First-principles data

Crystal  Space group  Case  Method  Remark  Result
GaCu4Pt  P-3m1  (10-10)-oriented surface, 10.8 Å slab  SG4  -  work function 4.58 eV
Zr4TiZn5  P4/mmm  -  HISS  -  computed band gap 0.00 eV
InSnSbTe4  R3m  2D sheet, layer count 2  rev-vdW-DF2  doubtful  ionization potential 5.37 eV
Ti6CO2  Pnnm  (001)-oriented surface, 13.3 Å slab  HISS  -  work function 2.98 eV
Mg3PtPd  Cmcm  (001) surface, 9.1 Å film  r2SCAN  -  work function 4.14 eV
In5PAs4  I4/mmm  (100)-oriented surface, 7.9 Å slab  r2SCAN  -  surface energy 0.56 J/m²
Cu5Pt4Co  P-1  (001)-oriented surface, 11.3 Å slab  r2SCAN  -  mean distance to the nearest neighbour 2.515 Å; distance between the film's outermost nuclei 9.987 Å; shortest distance between two atoms 2.467 Å
BaMnIrAs2  I-4m2  (100) surface, 5.9 Å film  PBEsol  not the ground state  surface energy 1.15 J/m²
Ni3La2P4  P-4m2  neutral missing La atom, 36 atoms/cell  r2SCAN  -  mean outward shift of the defect site's first shell of neighbours -0.035 Å; largest shift of a host atom 0.074 Å
ZnIr2Cr  P4/mmm  -  r2SCAN  -  density of states within about 0.2 eV of the Fermi level 0.634 states/eV per atom; mean Fermi velocity 5.180 10⁵ m/s
Al2ScB3N6  Cm  O substituting for N (site 3 of 6), with 16.7% oxygen  HSE06  -  computed widest gap near the Fermi level 1.816 eV; computed gap between filled and empty levels 0.000 eV
ZnMnSc6N2  R32  -  r2SCAN  -  density of states within about 0.4 eV of the Fermi level 0.556 states/eV per atom; spin polarisation near the Fermi level -27.50 %; largest spin moment on one atom 4.184 μB
InHg2RbTe4  I222  neutral native In interstitial, supercell size: 32 atoms, reference: pure elements  LDA  doubtful: it includes the strain energy of another functional's geometry  formation energy 0.30 eV
Al5Ge  Cmmm  neutral B interstitial, 36-atom cell, Ge-rich  PBEsol  -  formation energy 0.91 eV
Pb2SeTe  Pmmn  neutral antisite Te on the Se sublattice, supercell size: 32 atoms, reference: pure elements  r2SCAN  -  formation energy 0.40 eV
CoOsBaO6  P312  (11-20)-oriented surface, 10.2 Å slab  r2SCAN  -  ionization potential 5.85 eV
Fe3RhCo2  P4/mmm  neutral Fe-on-Co antisite, 24-atom cell  r2SCAN  -  density of states within about 0.4 eV of the Fermi level 0.487 states/eV per atom; spin polarisation near the Fermi level -47.96 %; net spin moment of the cell 56.44 μB; largest spin moment on one atom 3.269 μB
Bi3Sr2  Pnna  neutral O interstitial, supercell of 40 atoms, under bismuth-rich conditions  LDA  doubtful: it includes the strain energy of another functional's geometry  formation energy -3.15 eV
In4PAs3  R-3m  (11-20)-oriented surface, 4.0 Å slab  LDA  -  density of states within about 0.2 eV of the Fermi level 0.342 states/eV per atom
Ti5Si  R32  -  HSE06  -  computed band gap 0.00 eV
SrRaS2  R-3m  As substituting for S, sublattice concentration 1/14  r2SCAN  -  lattice constant a 4.498 Å; lattice constant c 21.99 Å; mean distance from the doped site to its 6 nearest neighbours 3.264 Å; change in volume per atom 1.170 %
Ga3In5P8  Cm  Te substituting for P (site 5 of 8), sublattice concentration 1/24  PET-MAD-S 1.6+D3(BJ) (machine-learned potential)  -  substitution energy 0.36 eV
Al5Mn2Sc  I4/mmm  neutral antisite Al on the Sc sublattice, 32 atoms/cell  MS-B86bl  -  density of states within about 0.4 eV of the Fermi level 0.499 states/eV per atom; spin polarisation near the Fermi level -19.94 %; net spin moment of the cell 22 μB; largest spin moment on one atom 2.948 μB
SnPb3Se4  Cmmm  -  HSE06  -  computed gap between filled and empty levels 0.111 eV